Calculated properties

When a vacancy on As's site in InAs (q = +1, defect density 1×10²⁰ cm⁻³, without phonon-carrier scattering) is calculated with r²SCAN + T-matrix and Boltzmann transport (remark: this method missed its lab check on dopants that give free carriers; the defect's scattering is probably a little low; the host's gap nearly or wholly closes in this functional; a lower structure may have been missed; this charge state may not be the stable one), the lattice thermal conductivity at 300 K (free paths limited by boundaries to 20 nm) is 2.18 W/(m K), the lattice thermal conductivity at 300 K (free paths limited by boundaries to 100 nm) is 3.41 W/(m K) and the lattice thermal conductivity at 300 K (free paths limited by boundaries to 1000 nm) is 5.07 W/(m K).
We ran PBEsol (partly with r²SCAN force constants) + T-matrix and Boltzmann transport on the Co(Al) defect in AlAs (defect density 1e20 cm-3, -1 charge state, 3 unpaired spins, electron-phonon scattering not included) (remark: the same calculation in r2SCAN missed its lab check on dopants that give free carriers; leaves out scattering by the defect's spin or reorientation) and found that its lattice thermal conductivity at 300 K (with only the defect's mass change) is 57.2 W/(m K).
We ran HSE06 (partly with r²SCAN force constants) + T-matrix and Boltzmann transport on the Se(N) defect in AlN (charge state +1, free-carrier scattering neglected, defect concentration 1 × 10²⁰ cm⁻³, directionally averaged) (remark: the same calculation in r2SCAN missed its lab check on dopants that give free carriers; the defect's scattering is probably a little low) and found that its lattice thermal conductivity at 300 K (free paths limited by boundaries to 20 nm) is 27.1 W/(m K), its lattice thermal conductivity at 300 K (free paths limited by boundaries to 100 nm) is 52.8 W/(m K) and its lattice thermal conductivity at 300 K (free paths limited by boundaries to 1000 nm) is 81.7 W/(m K).
We ran r²SCAN + T-matrix and Boltzmann transport on the O(P) defect in GaP (q = +1, defect density 1×10²⁰ cm⁻³, without phonon-carrier scattering) (remark: this method missed its lab check on dopants that give free carriers) and found that its lattice thermal conductivity at 300 K (with only the defect's mass change) is 99.6 W/(m K).